Computed values

HSE06 hybrid DFT predicts that Sn$_{2}$Ag$_{3}$Ge$_{3}$P$_{6}$ (I-43m, cubic) has a calculated minimum direct band gap of 0.53 eV, a calculated band gap including spin-orbit coupling of 0.49 eV and a calculated lowest direct energy gap with spin–orbit effects of 0.52 eV.